Simulation summary

We ran r2SCAN on YMoFe (space group R-3m, No. 166) and found that its g(E_F) is 0.85 per eV per atom.

We ran r2SCAN on K2NaSbF6 (space group P2_1/c, No. 14) and found that its effective mass of electrons is 1.50 m_e.

When MnTeS2 (space group P2/m, No. 10) is calculated with r2SCAN+rVV10, the bulk modulus B is 26 GPa.

When Sr3Rh2O7 (space group I4/mmm) is calculated with r2SCAN, the CIE 1976 lightness is 59, the CIELAB red-green coordinate a* is -4, the CIELAB yellow-blue coordinate b* is 3 and the colour coordinate C* (CIELAB) is 5.

We ran r2SCAN+rVV10 on CuSe2O5 (space group C2/c, No. 15) and found that its Bader volume averaged over Cu sites is 10.4 Å³, its Bader volume averaged over Se sites is 14.5 Å³ and its Bader volume averaged over O sites is 13.8 Å³.

We ran r2SCAN on the 99Ru Mössbauer spectrum of Mn5Ru6Si (space group Immm, No. 71) and found that its mean isomer shift δ with respect to metallic ruthenium is -0.18 mm/s.

We ran r2SCAN on Pd2Pt4Bi (space group C2/m) and found that its principal component of the electric field gradient at the palladium site is 3.88 ×10²¹ V/m², its quadrupole asymmetry parameter for palladium is 0.89, its abs(C_Q) for Pd is 61.9 MHz, its Pd NQR frequency ν_NQR (highest line) is 16.7 MHz, its principal component of the electric field gradient at the bismuth site is 19.9 ×10²¹ V/m² and its quadrupole asymmetry parameter for bismuth is 0.53.

We ran r2SCAN+rVV10 on Tl4GeSe4 (space group C2/c, No. 15) and found that its nearest-neighbour Ge–Se distance is 2.36 Å and its nearest-neighbour Tl–Se distance is 3.02 Å.

We ran r2SCAN+rVV10 on C30H24Cl2CuN4O2 (space group P-1, No. 2) and found that its Bader volume averaged over N sites is 11.3 Å³, its Bader volume averaged over H sites is 6.5 Å³, its Bader volume averaged over Cu sites is 10.9 Å³, its Bader volume averaged over C sites is 10.3 Å³, its Bader volume averaged over O sites is 16.4 Å³ and its Bader volume averaged over Cl sites is 32.6 Å³.

We ran r2SCAN on Ta6IrSb (space group Pm-3, No. 200) and found that its Sb 5p orbital occupancy per atom is 3.4 and its DOS-weighted average of E − E_F over occupied Sb 5p states is -5.10 eV.

We ran r2SCAN shifted to the HSE06 gap on Be3(AsO4)2·2H2O (space group C2/c) and found that its direct absorption edge (α = 1 μm⁻¹) is 6.94 eV, its computed absorption onset relative to the band gap is 0.49 eV, its direct absorption edge (α = 10 μm⁻¹) is 7.45 eV, its linear absorption coefficient (direct transitions, 589 nm) is 0.00 per μm and its limiting efficiency of a 0.5-micrometre-thick solar cell based on the direct absorption spectrum is 0.0 %.

When NH4Al(CO3)(OH)2 (space group Pnma, No. 62) is calculated with r2SCAN+rVV10, the elastic constant C44 is 8.5 GPa, the elastic constant C55 is 25.8 GPa and the elastic constant C66 is 6.3 GPa.

When Ra3PaO6 (space group R-3, No. 148) is calculated with r2SCAN, the μ_0M is 0.053 T and the spin polarisation P(E_F) is -100 %.

When InF2 (space group C2/m, No. 12) is calculated with r2SCAN, the In 5s orbital occupancy per atom is 0.8, the centre of gravity of the occupied In 5s states with respect to the top of the valence band is -3.77 eV, the In 5p orbital occupancy per atom is 0.8, the centre of gravity of the occupied In 5p states with respect to the top of the valence band is -3.33 eV, the F 2p orbital occupancy per atom is 5.5 and the centre of gravity of the occupied F 2p states with respect to the top of the valence band is -3.91 eV.

We ran r2SCAN+U on NaLiMoCl6 (space group P-31c) and found that its Mo 4d orbital occupancy per atom is 4.4, its Cl 3p orbital occupancy per atom is 5.5 and its centre of gravity of the occupied Cl 3p states with respect to the top of the valence band is -2.13 eV.

When Ti4AuGeC2 (space group P-6m2, No. 187) is calculated with r2SCAN, the wavelength at the reflectance minimum is 630 nm and the minimum reflectance of the dip is 46 %.